| formula | space group | case | theory | remark | result |
|---|---|---|---|---|---|
| InAl2BP4 | No. 156 | uniaxial strain ∥ [0001]: +1.5% | GFN1-xTB (tight binding) | without LO-TO splitting | top optical phonon 628 cm-1 |
| LiHNb2O6 | R3 | - | DFT-PBE | doubtful: it includes the strain energy of another functional's geometry | energy of formation -2.17 eV/atom |
| ordered Si0.5Sn0.5 | No. 225 | - | DFT-PBEsol | - | volume 21.7 Å³/atom |
| Pb4Sn2Bi2O13 | No. 44 | - | DFT-PBEsol | - | density 8.881 g/cm³; mean distance to the nearest neighbour 2.142 Å; lattice constant a 7.592 Å; lattice constant b 7.713 Å; lattice constant c 10.81 Å; mean distance from the Bi site to its 5 nearest neighbours 2.102 Å |